F-43m ZnTe(100)/Fm-3m KF(100) heterointerface; r²SCAN+rVV10 with HSE06 band edges; valence offset (film less substrate) 5.40 eV; conduction offset (film less substrate) -0.967 eV
Fm-3m HfN(100) on an I4/mmm Ba2ZrO4(001) substrate; r²SCAN+rVV10 (remark: this method failed a lab check: work of separation); work of separation 0.796 J/m²
R-3 CaSnF6(01-12)/P6_3/mmc K3Sb(0001) heterointerface; r²SCAN+rVV10 with HSE06 band edges; valence offset (film less substrate) -7.50 eV; conduction offset (film less substrate) -0.397 eV
IrO2(110)/monolayer PdSe2 contact; r²SCAN+rVV10 with HSE06 band edges (remark: this method failed a lab check: a barrier's change between two contacts, against spectra); electron barrier 1.29 eV; hole barrier 0.954 eV
GaAs/In0.9375Ga0.0625P on In0.875Ga0.125P(001); HSE06 with spin–orbit coupling; electron barrier from the first layer into the second 0.0497 eV; hole barrier from the first layer into the second 0.530 eV; calculated first layer's gap 0.839 eV; calculated second layer's gap 1.42 eV
I-42d AgGaTe2(101)/P4_2/mnm SnO2(110) heterointerface; r²SCAN+rVV10 with HSE06 band edges; valence offset (film less substrate) 3.18 eV; conduction offset (film less substrate) 1.38 eV
P-3m1 BaMg2Sb2(0001) on a F-43m GaAs(110) substrate, coincidence cell 4; r²SCAN+rVV10; work of separation 0.673 J/m²; shortest distance across 2.54 Å; interface dipole -0.975 eV
AlGaAs2(001) covered by Rh; r2SCAN; interface energy -0.125 J/m²
PtS2/WS2 heterobilayer; HSE06 with r²SCAN's spin-orbit shift; calculated lower sheet's gap 2.04 eV; calculated upper sheet's gap 2.62 eV
I-43m Li3NbO4(100) on F-43m BN(100); r²SCAN+rVV10; work of separation 1.92 J/m²; shortest distance across 1.39 Å; interface dipole -1.89 eV
P63mc MoN(11-20) on P63/mmc LiNbO2(0001); r²SCAN+rVV10 (remark: this method failed a lab check: work of separation); work of separation 1.49 J/m²
P4_2/mnm MoO2(100) on a R-3c InBO3(10-11) substrate; r²SCAN+rVV10; shortest distance across 2.06 Å; interface dipole 0.911 eV